Simulation summary

Task: estimate the WC result for Hf4Zr2TiN7 in R3m.
Answer: density of states within about 0.4 eV of the Fermi level 0.331 states/eV per atom

Task: estimate the r2SCAN meta-GGA result for a neutral Si-on-C antisite (next to 3 Si and 1 Sn) in SnSi4C3Ge2 in P3m1 (30-atom cell).
Answer: density of states within about 0.4 eV of the Fermi level 0.135 states/eV per atom

Q: What does HSE12s give for W on the Nb site (W_Nb) (next to 3 C and 3 N) in Zr3Nb2CN4 in Cm (1 in every 6 substituted)?
A: The density of states within about 0.4 eV of the Fermi level is 0.271 states/eV per atom.

Q: What does vdW-DF give for Zr substituting for Ti in TiRh5 in Cmmm (1 in 6)?
A: The density of states within about 0.4 eV of the Fermi level is 1.058 states/eV per atom.

Task: estimate the HSE06 hybrid DFT result for Sn on the Sb site (Sn_Sb) in In4N2PSb in Amm2 (1 in every 4 substituted).
Answer: density of states within about 0.4 eV of the Fermi level 0.097 states/eV per atom

Task: estimate the rVV10 result for Ca2LaN2 in R-3m.
Answer: density of states within about 0.4 eV of the Fermi level 0.212 states/eV per atom

Q: What does HSE06 hybrid DFT give for F on the N site (F_N) (site 1 of 2) in tetragonal Nb4N3 (1 in every 15 substituted)?
A: The density of states within about 0.4 eV of the Fermi level is 0.296 states/eV per atom.

Task: estimate the r2SCAN meta-GGA result for Sn on the As site (Sn_As) (6-fold site) in La2PtAs2 in P63/mmc (1 in every 12 substituted).
Answer: density of states within about 0.4 eV of the Fermi level 0.290 states/eV per atom

Task: estimate the HSE06 hybrid DFT result for a neutral Co-on-Nb antisite in Nb2Cr3Co in R-3m (24-atom cell).
Answer: density of states within about 0.4 eV of the Fermi level 0.459 states/eV per atom, spin polarisation near the Fermi level 4.02 %, net spin moment of the cell 18.05 μB and largest spin moment on one atom 2.256 μB

Task: estimate the GGA-PBEsol result for vanadium on the Ti site in ε-Ti2N in P42/mnm (6.25% V doping).
Answer: density of states within about 0.4 eV of the Fermi level 0.507 states/eV per atom

Task: estimate the HSE06 hybrid DFT result for a neutral Zr self-interstitial (Zr_i) in HfZr2Pd4As4 in P1 (calculated in a cell of 33 atoms).
Answer: density of states within about 0.4 eV of the Fermi level 0.306 states/eV per atom

Task: estimate the rVV10 result for Pt2Se3Te in P1.
Answer: density of states within about 0.4 eV of the Fermi level 0.332 states/eV per atom

Q: What does DFT-LDA give for Na on the Mg site (Na_Mg) in Mg2Sc3MnS8 in R-3m (1 in every 4 substituted)?
A: The density of states within about 0.4 eV of the Fermi level is 0.128 states/eV per atom, the spin polarisation near the Fermi level is 60.34 %, the net spin moment of the cell is 6.997 μB and the largest spin moment on one atom is 3.578 μB.

Q: What does DFT-LDA give for Cr2AlC MAX phase in P63/mmc?
A: The density of states within about 0.4 eV of the Fermi level is 0.869 states/eV per atom.

Q: What does HISS give for a neutral Mo-on-W antisite (Mo_W) in NbWMo2 in P4/mmm (calculated in a cell of 32 atoms)?
A: The density of states within about 0.4 eV of the Fermi level is 0.374 states/eV per atom.

Q: What does HSE06 hybrid DFT give for a neutral vacancy on the Zr sublattice (V_Zr) in Zr2Ru3PdSi3 in Amm2 (calculated in a cell of 36 atoms)?
A: The density of states within about 0.4 eV of the Fermi level is 0.401 states/eV per atom.